1. amorphous SiO2 with 4.1 OH per nm², hydridodimethylaluminium adsorbed on a full inhibitor layer of (dimethylamino)trimethylsilane (bound by SiMe3(NMe2) + H* → SiC3H9* + C2H7N; 2.8 per nm²), less one molecule per cell,, 1.45 nm² cell: transition-state theory on HSE06-D3(BJ)//r²SCAN+rVV10 (remark: not checked against measurements; one patch of a glass that a learned potential made; the slab has a lower form; with estimated vibrations) activation energy for molecular desorption from the Arrhenius equation at 250 °C 0.93 eV, 150 °C rate constant for desorption as the intact molecule, as log10(k/s⁻¹) 7.8, 250 °C rate constant for desorption as the intact molecule, as log10(k/s⁻¹) 10.0, 350 °C rate constant for desorption as the intact molecule, as log10(k/s⁻¹) 11.4
2. clean amorphous Al2O3, reaction Ru(tmm)(CO)3 → Ru(tmm)(CO)2* + CO (Ru(tmm)(CO)3 = tricarbonyl(trimethylenemethane)ruthenium) at a full inhibitor layer of aniline (bound by aniline → C6H6N* + H*; 2.7 per nm²), slab cell with a surface area of 1.11 nm²: r²SCAN+rVV10 (remark: an unconfirmed saddle; one patch of a glass that a learned potential made) net Bader charge of the reacting O atom at the TS -1.67 e, net Bader charge of the reacting Ru atom at the TS 0.81 e, net Bader charge of the reacting C atom at the TS 1.19 e
3. bare copper(111), reaction [C6H13S]* + Ru(tmm)(CO)3 → [C6H13S]Ru(tmm)(CO)2* + CO (Ru(tmm)(CO)3 = tricarbonyl(trimethylenemethane)ruthenium) at a full inhibitor layer of hexanethiol (bound by HexSH → C6H13S* + ½ H2; 6.1 per nm²), less one molecule per cell,, 1.48 nm² slab cell, gas phase at 10 Pa: transition-state theory on rev-vdW-DF2//r²SCAN+rVV10 (remark: not checked against measurements; a structure isn't fully relaxed; from a constrained structure, not a true saddle; with estimated vibrations) lg(k/s⁻¹) for the reaction starting from the adsorbed state, 250 °C -21.7, decadic logarithm of the reaction probability per incident molecule at 250 °C -35.6
4. clean TiN(100) surface, reaction [C3H4F3S]* + Ru(EtCp)2 → EtCp* + [C3H4F3S]Ru(EtCp) (Ru(EtCp)2 = bis(ethylcyclopentadienyl)ruthenium) at a full inhibitor layer of CF3C2H4SH (bound by CF3C2H4SH → C3H4SF3* + ½ H2; 5.6 per nm²), less one molecule per cell,, 1.78 nm² slab cell, gas phase at 10 Pa: transition-state theory on optB88-vdW//r²SCAN+rVV10 (remark: not checked against measurements; from a constrained structure, not a true saddle; with estimated vibrations) Arrhenius activation energy of the reaction from the adsorbed state at 250 °C 6.24 eV, lg(k/s⁻¹) for the reaction starting from the adsorbed state, 250 °C -46.6, decadic logarithm of the reaction probability per incident molecule at 250 °C -56.8
5. amorphous MoO3 with 4.1 OH per nm² (a model of molybdenum's native oxide), carrying the product of O-H* + Mo(NtBu)2(NMe2)2 → O-Mo(NtBu)2(NMe2)* + HNMe2, reaction Mo(NtBu)2(NMe2)* + H2 → MoH(NtBu)2* + HNMe2, 1.46 nm² slab cell, gas phase at 10 Pa: transition-state theory on r²SCAN+rVV10 (remark: not checked against measurements; from a constrained structure, not a true saddle; one patch of a glass that a learned potential made; with estimated vibrations) log10 of the site-normalised net rate (s⁻¹) at 150 °C, parallel reactions not considered -7.6, log10 of the site-normalised net rate (s⁻¹) at 250 °C, parallel reactions not considered -5.4, log10 of the site-normalised net rate (s⁻¹) at 350 °C, parallel reactions not considered -3.9, log10 of the site-normalised net rate (s⁻¹) at 450 °C, parallel reactions not considered -2.8
6. Si0.5Ge0.5(100) with OH on the Si end and H on the Ge end of each dimer, placed on alternate sides of the row, reaction Ge-H* + Hf(NMe2)4 → Ge-Hf(NMe2)3* + HNMe2 (Hf(NMe2)4 = tetrakis(dimethylamido)hafnium), 1.22 nm² slab cell, gas phase at 10 Pa: transition-state theory on r²SCAN+rVV10 (remark: this method missed its lab check on sticking probabilities; one random arrangement of the alloy; with estimated vibrations) log10(ν / s⁻¹) of the reaction out of the adsorbed state at 250 °C 13.1, lg(k/s⁻¹) for the reaction starting from the adsorbed state, 250 °C 7.2
7. bare W(110), reaction [C4H9S]* + TaCl5 → Cl* + [C4H9S]TaCl4 at a full inhibitor layer of butanethiol (bound by BuSH → C4H9S* + ½ H2; 6.1 per nm²), less one molecule per cell,, 1.48 nm² cell: optB88-vdW//r²SCAN+rVV10 (remark: not checked against measurements; other bonds change too; the reference layer relaxed to a lower form; the top may be a constrained point on the way into the layer) transition-state energy relative to the separated reactants 0.11 eV
8. disordered RuO2 on Ru(0001) with an OH density of 3.8 nm⁻² (ruthenium native-oxide model), reaction HfCp(OMe)3 → Hf(C5H5)(OMe)2* + OMe* (HfCp(OMe)3 = (cyclopentadienyl)trimethoxohafnium), slab cell with a surface area of 1.57 nm²: rev-vdW-DF2//r²SCAN+rVV10 (remark: r2SCAN+rVV10 missed its lab check on barriers; includes a change of the surface's moments; includes a rearrangement of the surface; its electronic state is in doubt; one patch of a glass that a learned potential made; the saddle may be that of another motion) energy barrier with respect to the adsorbed state 1.53 eV
9. amorphous HfO2 with 6.7 OH/nm², reaction O-[C3H9Si]* + InCp → O-In* + [C3H9Si]C5H5 (InCp = (cyclopentadienyl)indium) at a full inhibitor layer of (dimethylamino)trimethylsilane (bound by SiMe3(NMe2) + H* → SiC3H9* + C2H7N; 2.5 per nm²), less one molecule per cell,, slab cell with a surface area of 1.19 nm²: r²SCAN+rVV10 (remark: one patch of a glass that a learned potential made) transition-state Si–C distance (reacting atoms) 2.07 Å, transition-state In–O distance (reacting atoms) 2.35 Å, transition-state Si–O distance (reacting atoms) 1.99 Å, reacting In-C distance at the transition state, shortest of 5 3.05 Å, reacting In-C distance at the transition state, longest of 5 3.77 Å
10. Si(100)-(2×1), with one NH2 and one H on each dimer, and every NH2 on the same side of the row, HfCl4 adsorbed on a full inhibitor layer of butanethiol (bound by BuSH + NH2* → C4H9S* + NH3; 3.4 per nm²), less one molecule per cell,, 1.18 nm² cell: rev-vdW-DF2//r²SCAN+rVV10 (remark: not checked against measurements) molecular ΔE_ads (negative for binding) -1.32 eV
11. bare ruthenium(0001), reaction Ru(tmm)(CO)3 → Ru(tmm)(CO)3* (between the inhibitors; Ru(tmm)(CO)3 = tricarbonyl(trimethylenemethane)ruthenium) at a full inhibitor layer of FC6H4NH2 (bound by FC6H4NH2 → C6H5NF* + ½ H2; 2.5 per nm²), less one molecule per cell,, slab cell with a surface area of 1.57 nm²: rev-vdW-DF2//r²SCAN+rVV10 (remark: not checked against measurements; the top may be a constrained point on the way into the layer) transition-state energy relative to the separated reactants 0.15 eV, energy barrier with respect to the adsorbed state 0.36 eV
12. a-TiO2 with 4.1 OH nm⁻², bearing O-Ru(C5H5)(CO)2* from O-H* + CpRu(CO)2Et → O-Ru(C5H5)(CO)2* + C2H6, reaction Ru(C5H5)(CO)2* + H2 → RuH(C5H5)(CO)2* + H* (with that H on an atom that held the fragment), 1.46 nm² slab cell, gas phase at 10 Pa: transition-state theory on r²SCAN+rVV10 (remark: not checked against measurements; a by-product's leaving isn't counted; a product has no bond to the surface, and might desorb; one patch of a glass that a learned potential made; other bonds change too; the product can fall back, so it assumes a further step that takes 1 s) log10 of the site-normalised net rate (s⁻¹) at 150 °C, parallel reactions not considered -11.7, log10 of the site-normalised net rate (s⁻¹) at 250 °C, parallel reactions not considered -8.8, log10 of the site-normalised net rate (s⁻¹) at 350 °C, parallel reactions not considered -6.9, log10 of the site-normalised net rate (s⁻¹) at 450 °C, parallel reactions not considered -6.7
13. bare cobalt(0001), trichloro(cyclopentadienyl)hafnium adsorbed, slab cell with a surface area of 0.84 nm²: transition-state theory on rev-vdW-DF2//r²SCAN+rVV10 (remark: this method missed its lab check on desorption) activation energy for molecular desorption from the Arrhenius equation at 250 °C 1.64 eV, 150 °C rate constant for desorption as the intact molecule, as log10(k/s⁻¹) -1.3, 250 °C rate constant for desorption as the intact molecule, as log10(k/s⁻¹) 2.5, 350 °C rate constant for desorption as the intact molecule, as log10(k/s⁻¹) 5.0, 450 °C rate constant for desorption as the intact molecule, as log10(k/s⁻¹) 6.8
14. amorphous Ta2O5 with 4.7 OH/nm², reaction O-H* + SiMe3(NMe2) → O-SiMe3* + HNMe2 (SiMe3(NMe2) = (dimethylamino)trimethylsilane), 1.27 nm² slab cell, gas phase at 10 Pa: transition-state theory on optB88-vdW//r²SCAN+rVV10 (remark: r2SCAN+rVV10 missed its lab check on sticking probabilities; a lower path may exist; one patch of a glass that a learned potential made; the slab has a lower form) log10 of the site-normalised net rate (s⁻¹) at 150 °C, parallel reactions not considered 4.3, log10 of the site-normalised net rate (s⁻¹) at 250 °C, parallel reactions not considered 3.7, log10 of the site-normalised net rate (s⁻¹) at 350 °C, parallel reactions not considered 2.6, log10 of the site-normalised net rate (s⁻¹) at 450 °C, parallel reactions not considered 1.9
15. bare β-Mo2N(001), reaction Hf(NMe2)4 → C8H23HfN4* + H* (by C-H scission, on the surface's metal atoms; Hf(NMe2)4 = tetrakis(dimethylamido)hafnium), slab cell with a surface area of 1.44 nm²: optB88-vdW//r²SCAN+rVV10 (remark: r2SCAN+rVV10 missed its lab check on barriers; its electronic state is in doubt; r2SCAN+rVV10's magnetism here may be an artefact; the slab has a lower form) energy barrier with respect to the adsorbed state 0.63 eV, transition-state energy relative to the separated reactants -3.00 eV
16. a-Si3N4 surface bearing 4.3 NH2 groups and 4.3 NH groups per nm², reaction N-H* + Mn(EtCp)2 → N-Mn(EtCp)* + EtCpH (Mn(EtCp)2 = bis(ethylcyclopentadienyl)manganese), 1.16 nm² slab cell, gas phase at 10 Pa: transition-state theory on ωB97M-V//r²SCAN+rVV10 (remark: not checked against measurements; includes a change of spin, on which the methods differ by about 1 eV; its edge-sharing tetrahedra may be unusually reactive; one patch of a glass that a learned potential made; the slab has a lower form) Arrhenius activation energy for desorption of the gaseous product at 250 °C 0.77 eV
17. hexagonal La2O3(0001) surface with a hydroxyl density of 10.0 OH/nm², tetrakis(dimethylamido)hafnium adsorbed on a full inhibitor layer of aniline (bound by aniline + OH* → C6H6N* + H2O; 3.3 per nm²), less one molecule per cell,, 1.20 nm² slab cell, gas phase at 10 Pa: transition-state theory on rev-vdW-DF2//r²SCAN+rVV10 (remark: not checked against measurements; the slab has a lower form; the surface has many forms, and lower ones may exist; with estimated vibrations) log10 θ_mol,eq (fractional, non-reactive) at 250 °C -8.5
18. hydroxylated monoclinic ZrO2 (-111) surface with a bridging OH density of 4.5 nm⁻², reaction O-H* + Ru(EtCp)(dmpd) → O-Ru(EtCp)* + Hdmpd (Ru(EtCp)(dmpd) = (2,4-dimethylpentadienyl)(ethylcyclopentadienyl)ruthenium), 1.33 nm² slab cell, gas phase at 10 Pa: transition-state theory on HSE06-D3(BJ)//r²SCAN+rVV10 (remark: r2SCAN+rVV10 missed its lab check on sticking probabilities) log10 of the site-normalised net rate (s⁻¹) at 150 °C, parallel reactions not considered -3.2, log10 of the site-normalised net rate (s⁻¹) at 250 °C, parallel reactions not considered -2.5, log10 of the site-normalised net rate (s⁻¹) at 350 °C, parallel reactions not considered -2.1, log10 of the site-normalised net rate (s⁻¹) at 450 °C, parallel reactions not considered -1.8
19. bare molybdenum(110), (cyclopentadienyl)indium adsorbed on a full inhibitor layer of butanethiol (bound by BuSH → C4H9S* + ½ H2; 5.9 per nm²), 1.54 nm² slab cell, gas phase at 10 Pa: transition-state theory on r²SCAN+rVV10 (remark: not checked against measurements; with estimated vibrations) log10 θ_mol,eq (fractional, non-reactive) at 250 °C -10.2
20. bare platinum(111), reaction Ru(acac)3 → C15H20O6Ru* + H* (by C-H scission; Ru(acac)3 = tris(acetylacetonato)ruthenium), 1.67 nm² slab cell, gas phase at 10 Pa: transition-state theory on optB88-vdW//r²SCAN+rVV10 (remark: r2SCAN+rVV10 missed its lab check on sticking probabilities) log10 of the reverse rate constant in s⁻¹ at 250 °C -0.2
21. distorted bare cubic TaN(100) surface, reaction Hf(NMe2)4 → C8H23HfN4* + H* (by C-H scission, on the surface's metal atoms; Hf(NMe2)4 = tetrakis(dimethylamido)hafnium) at a full inhibitor layer of aniline (bound by aniline → C6H6N* + ½ H2; 3.9 per nm²), 1.54 nm² slab cell, gas phase at 10 Pa: transition-state theory on rev-vdW-DF2//r²SCAN+rVV10 (remark: not checked against measurements; a product has no bond to the surface, and might desorb; from a constrained structure, not a true saddle; its electronic state is in doubt; the ideal slab's distortion is peculiar to this cell; with estimated vibrations) log10 of the reverse rate constant in s⁻¹ at 250 °C -6.9